DFT results

At the r²SCAN level, SrPtIrO6 [P312] shows a 1D u_rms(Sr) at 298 K of 0.089 angstrom, a 1D u_rms(Pt) at 298 K of 0.069 angstrom, a 1D u_rms(Ir) at 298 K of 0.070 angstrom and a 1D u_rms(O) at 298 K of 0.094 angstrom.
At the r²SCAN level, BaHf(BO3)2 [R-3c] shows a 1D u_rms(Ba) at 298 K of 0.099 angstrom, a 1D u_rms(Hf) at 298 K of 0.074 angstrom, a 1D u_rms(B) at 298 K of 0.084 angstrom and a 1D u_rms(O) at 298 K of 0.110 angstrom.
According to r2SCAN+U, Zn2Fe3RhO8 [R-3m] has a 1D u_rms(Zn) at 298 K of 0.074 angstrom, a 1D u_rms(Fe) at 298 K of 0.069 angstrom, a 1D u_rms(Rh) at 298 K of 0.055 angstrom and a 1D u_rms(O) at 298 K of 0.071 angstrom.
According to r2SCAN+U, SrZnVF6 [P312] has a 1D u_rms(Sr) at 298 K of 0.098 angstrom, a 1D u_rms(Zn) at 298 K of 0.100 angstrom, a 1D u_rms(V) at 298 K of 0.094 angstrom and a 1D u_rms(F) at 298 K of 0.130 angstrom.
At the r²SCAN level, ZrOSe [P213] shows a 1D u_rms(Zr) at 298 K of 0.067 angstrom, a 1D u_rms(O) at 298 K of 0.078 angstrom and a 1D u_rms(Se) at 298 K of 0.072 angstrom.
At the r²SCAN level, AgCrSnSe4 [Imma] shows a 1D u_rms(Ag) at 298 K of 0.129 angstrom, a 1D u_rms(Cr) at 298 K of 0.090 angstrom, a 1D u_rms(Sn) at 298 K of 0.103 angstrom and a 1D u_rms(Se) at 298 K of 0.096 angstrom.
According to r²SCAN, Y3ScS6 [R-3] has a 1D u_rms(Y) at 298 K of 0.091 angstrom, a 1D u_rms(Sc) at 298 K of 0.092 angstrom and a 1D u_rms(S) at 298 K of 0.097 angstrom.
According to r2SCAN+rVV10, AgInTeS [Cc] has a 1D u_rms(Ag) at 298 K of 0.189 angstrom, a 1D u_rms(In) at 298 K of 0.135 angstrom, a 1D u_rms(Te) at 298 K of 0.138 angstrom and a 1D u_rms(S) at 298 K of 0.136 angstrom.
According to r²SCAN, Cu3Au-type HfRh3 has a 1D u_rms(Hf) at 298 K of 0.062 angstrom and a 1D u_rms(Rh) at 298 K of 0.060 angstrom.
According to r2SCAN+rVV10, Ba3Mn2S6 [I4/mmm] has a 1D u_rms(Ba) at 298 K of 0.101 angstrom, a 1D u_rms(Mn) at 298 K of 0.091 angstrom and a 1D u_rms(S) at 298 K of 0.106 angstrom.
According to r²SCAN, Sr2Pd3O8 [R-3m] has a 1D u_rms(Sr) at 298 K of 0.082 angstrom, a 1D u_rms(Pd) at 298 K of 0.067 angstrom and a 1D u_rms(O) at 298 K of 0.084 angstrom.
According to r2SCAN+U, Mg2FeF6 [P42/mnm] has a 1D u_rms(Mg) at 298 K of 0.079 angstrom, a 1D u_rms(Fe) at 298 K of 0.078 angstrom and a 1D u_rms(F) at 298 K of 0.098 angstrom.